Calculated properties

t-ZrO2, +1.5% shear strain between [100] and [001] / r2SCAN / avg. NN distance rNN: 2.072 angstrom / shortest center-to-vertex distance in the Zr coordination polyhedron: 2.071 angstrom / maximum first-shell Zr–neighbour separation r_max: 2.076 angstrom
Ba5Te3SSe (#8), +1.8% shear strain between [001] and [010] / HSE06 / avg. NN distance rNN: 3.334 angstrom / shortest center-to-vertex distance in the Ba coordination polyhedron: 3.242 angstrom / maximum first-shell Ba–neighbour separation r_max: 3.541 angstrom
Ag3PS4 (#31), +1% biaxial strain in the (100) plane, other dimensions held / r2SCAN / avg. NN distance rNN: 2.245 angstrom / shortest center-to-vertex distance in the S coordination polyhedron: 2.052 angstrom / maximum first-shell S–neighbour separation r_max: 2.076 angstrom
SnBa2Ge (#38), +2.25% biaxial strain in the (001) plane, other dimensions held / r2SCAN / avg. NN distance rNN: 3.241 angstrom / shortest center-to-vertex distance in the Ge coordination polyhedron: 2.864 angstrom / maximum first-shell Ge–neighbour separation r_max: 2.864 angstrom
AlGa2InAs4 (#25), +1.6% biaxial strain in the (001) plane, other dimensions held / HSE06 / avg. NN distance rNN: 2.515 angstrom / shortest center-to-vertex distance in the As coordination polyhedron: 2.490 angstrom / maximum first-shell As–neighbour separation r_max: 2.635 angstrom
α-InCuSe2, +2.4% biaxial strain in the (110) plane, other dimensions held / r2SCAN / avg. NN distance rNN: 2.509 angstrom / shortest center-to-vertex distance in the In coordination polyhedron: 2.650 angstrom / maximum first-shell In–neighbour separation r_max: 2.661 angstrom
SnIrTe (#14), -4.5% biaxial strain in the (001) plane, other dimensions held / r2SCAN / avg. NN distance rNN: 2.562 angstrom / shortest center-to-vertex distance in the Te coordination polyhedron: 2.550 angstrom / maximum first-shell Te–neighbour separation r_max: 2.814 angstrom
Bi4Sr3BaCs4 (#121), +1.6% biaxial strain in the (001) plane, other dimensions held / HSE06 / avg. NN distance rNN: 3.603 angstrom / shortest center-to-vertex distance in the Ba coordination polyhedron: 3.517 angstrom / maximum first-shell Ba–neighbour separation r_max: 3.517 angstrom
h-BN (P63/mmc), +2.4% biaxial strain in the (0001) plane, other dimensions held / r²SCAN+rVV10 / avg. NN distance rNN: 1.479 angstrom / shortest center-to-vertex distance in the N coordination polyhedron: 1.479 angstrom / maximum first-shell N–neighbour separation r_max: 1.479 angstrom
AgPtW6 (#200), on the lattice of Nb6PtAg / r2SCAN / avg. NN distance rNN: 2.637 angstrom / average of the 14 shortest interatomic distances from the W site: 3.019 angstrom
wolframite-type MgWO4 (P2/c), +3.38% shear strain between [100] and [010] / r2SCAN / avg. NN distance rNN: 1.867 angstrom / shortest center-to-vertex distance in the O coordination polyhedron: 1.783 angstrom / maximum first-shell O–neighbour separation r_max: 2.189 angstrom
Ca5Sr3As4 (#5), +1.12% shear strain between [010] and [001] / r2SCAN / avg. NN distance rNN: 3.033 angstrom / shortest center-to-vertex distance in the As coordination polyhedron: 2.937 angstrom / maximum first-shell As–neighbour separation r_max: 3.610 angstrom
Nb2TiSi2C5 (#160), on the lattice of HfNb2Si2C5 / r2SCAN / avg. NN distance rNN: 1.989 angstrom / average of the 4 shortest interatomic distances from the Ti site: 2.057 angstrom
AlB3P2As2 (#156), +2% biaxial strain in the (0001) plane, other dimensions held / r2SCAN / avg. NN distance rNN: 2.073 angstrom / shortest center-to-vertex distance in the B coordination polyhedron: 1.990 angstrom / maximum first-shell B–neighbour separation r_max: 2.127 angstrom
Ag4Rh (#87), +2.4% uniaxial strain along [001], other dimensions held / r2SCAN / avg. NN distance rNN: 2.829 angstrom / shortest center-to-vertex distance in the Rh coordination polyhedron: 2.843 angstrom / maximum first-shell Rh–neighbour separation r_max: 2.887 angstrom
PtPdCd2Ca (#63), on the lattice of CaMg2PdPt / r2SCAN / avg. NN distance rNN: 2.712 angstrom / average of the 8 shortest interatomic distances from the Cd site: 2.822 angstrom
Pd2NiNb3Ti6 (#65), +3.38% shear strain between [100] and [001] / r2SCAN / avg. NN distance rNN: 2.692 angstrom / shortest center-to-vertex distance in the Ni coordination polyhedron: 2.661 angstrom / maximum first-shell Ni–neighbour separation r_max: 2.778 angstrom
Sr2N2Cl (#15), -3% biaxial strain in the (001) plane, other dimensions held / r2SCAN / avg. NN distance rNN: 2.055 angstrom / shortest center-to-vertex distance in the N coordination polyhedron: 1.310 angstrom / maximum first-shell N–neighbour separation r_max: 1.310 angstrom
GaNiSrGe2 (#107), on the lattice of SrNiSnGe2 / r2SCAN / avg. NN distance rNN: 2.634 angstrom / average of the 5 shortest interatomic distances from the Ga site: 2.746 angstrom
3R-WS2 (#160), +2.25% shear strain between [11-20] and [0001] / HSE06+D3 / avg. NN distance rNN: 2.390 angstrom / shortest center-to-vertex distance in the W coordination polyhedron: 2.390 angstrom / maximum first-shell W–neighbour separation r_max: 2.392 angstrom
Sn2CuAuPt4 (#38), on the lattice of Ni4AuCuSn2 / r2SCAN / avg. NN distance rNN: 2.618 angstrom / average of the 12 shortest interatomic distances from the Pt site: 2.699 angstrom
CdSn4Te5 (#79), on the lattice of Sn4GeTe5 / PBEsol / avg. NN distance rNN: 3.063 angstrom / average of the 5 shortest interatomic distances from the Cd site: 3.049 angstrom
YRu2SiP (I4mm), on the lattice of YFe2SiP / r2SCAN / avg. NN distance rNN: 2.409 angstrom / average of the 4 shortest interatomic distances from the Ru site: 2.278 angstrom
ZrCu2Pb2 (I4/mmm), on the lattice of ZrCu2Ge2 / r2SCAN / avg. NN distance rNN: 2.482 angstrom / average of the 5 shortest interatomic distances from the Pb site: 2.390 angstrom
CaZrPbO5 (P-1), +2.4% uniaxial strain along [100], other dimensions held / r2SCAN / avg. NN distance rNN: 2.126 angstrom / shortest center-to-vertex distance in the Pb coordination polyhedron: 2.090 angstrom / maximum first-shell Pb–neighbour separation r_max: 2.468 angstrom
InCu2Ba (#166), on the lattice of BaPt2In / r2SCAN / avg. NN distance rNN: 2.805 angstrom / average of the 10 shortest interatomic distances from the Cu site: 3.039 angstrom
YAgSe2 (P2/m), on the lattice of YAgS2 / PBEsol / avg. NN distance rNN: 2.578 angstrom / average of the 5 shortest interatomic distances from the Se site: 2.689 angstrom
Cd5OSe4 (#119), on the lattice of Cd5OS4 / HSE06 / avg. NN distance rNN: 2.448 angstrom / average of the 4 shortest interatomic distances from the Se site: 2.560 angstrom
Sc3Te (#63), on the lattice of Sc3Se / r2SCAN / avg. NN distance rNN: 2.856 angstrom / average of the 8 shortest interatomic distances from the Te site: 2.863 angstrom
MgBa2 (#139), on the lattice of Ba2Al / PBEsol / avg. NN distance rNN: 3.565 angstrom / average of the 8 shortest interatomic distances from the Mg site: 3.565 angstrom
W3Ge5As (#5), on the lattice of Ta3Ge5As / r2SCAN / avg. NN distance rNN: 2.651 angstrom / average of the 10 shortest interatomic distances from the W site: 2.796 angstrom
Al3RhIr2 (#65), +2% biaxial strain in the (001) plane, other dimensions held / r2SCAN / avg. NN distance rNN: 2.619 angstrom / shortest center-to-vertex distance in the Ir coordination polyhedron: 2.621 angstrom / maximum first-shell Ir–neighbour separation r_max: 2.630 angstrom